Computed values

Calculations on the hexagonal GeN<sub>2</sub>Sc<sub>3</sub> (10-12) surface (P6<sub>3</sub>/mmc, No. 194) with r²SCAN+rVV10 yield a surface energy γ of 2.0 J/m2.
With r²SCAN+U, we obtain for the monoclinic CaCrLaO<sub>6</sub>Ti (10-1) surface (Pc, No. 7) a surface energy γ of 1.5 J/m2.
Calculations on the Laves phase Bi<sub>2</sub>Rb (331) surface with r2SCAN yield a surface energy γ of 0.2 J/m2.
With r2SCAN, we obtain for the orthorhombic CoGeMn<sub>2</sub> (011) surface (Imm2, No. 44) a surface energy γ of 1.7 J/m2.
Calculations on the orthorhombic BMoTi (010) surface (Cmcm, No. 63) with r2SCAN yield a surface energy γ of 2.8 J/m2.
Calculations on the monoclinic Pt<sub>6</sub>Si<sub>5</sub> (001) surface (P2<sub>1</sub>/m, No. 11) with r2SCAN yield a surface energy γ of 1.6 J/m2.
Calculations on the (010) surface of MnNi2 (Cmmm) with r2SCAN yield a surface energy γ of 2.3 J/m2.
With r2SCAN, we obtain for the orthorhombic Ga<sub>7</sub>GeNi<sub>2</sub>Y<sub>2</sub> (211) surface (Amm2, No. 38) (no spin) a surface energy γ of 1.0 J/m2.